Task: estimate the rMS-RPBEl result for the (100) RuCo2Cu surface (space group I-4m2) (3.5-Å-thick slab) (remark: doubtful: it includes the strain energy of another functional's geometry).
Answer: surface energy per unit area 2.21 J/m^2

Task: estimate the r2SCAN+D3(BJ) result for Nb substituting for Mo (site 3 of 3) in WMo3S2Te6 (space group Pm) (1 in 6).
Answer: electronic DOS in a window of about ±0.4 eV centered on the Fermi energy 0.285 states/eV per atom

Task: estimate the r2SCAN result for the (100) FeCo5Zn2 surface (space group I4/mmm) (5.9-Å-thick slab).
Answer: calculated band gap 0.00 eV

Task: estimate the r2SCAN result for YAu6Al (space group C2/m).
Answer: electronic DOS in a window of about ±0.2 eV centered on the Fermi energy 0.278 states/eV per atom, GH 22.80 GPa, E_Hill 64.43 GPa, Poisson's ratio from the Hill-averaged bulk and shear moduli 0.413, longitudinal wave velocity of the polycrystalline aggregate 3.236 km s⁻¹ and transverse acoustic velocity vT in polycrystalline form 1.244 km s⁻¹

Q: What does PBEsol give for the (110) surface of Ag3Cu (space group P4/mmm) (4.0 Å film)?
A: The surface energy per unit area is 1.22 J/m^2.

Task: estimate the HSE06 result for Mn_i^{0} in Mn4FeGe3 (space group P-31m) (supercell of 32 atoms).
Answer: electronic DOS in a window of about ±0.4 eV centered on the Fermi energy 0.355 states/eV per atom, spin polarization near the Fermi level -33.18 %, total magnetic moment per cell 67.36 μB and maximum site-projected spin moment 3.814 μB

Q: What does HSE06 give for BaN3Br (space group P21/m)?
A: The E_form is -0.87 eV atom⁻¹.

Task: estimate the LDA result for a sheet of BiSb2GaSe6 (space group Cm) (1 layer) (remark: doubtful).
Answer: VBM depth below vacuum 5.73 eV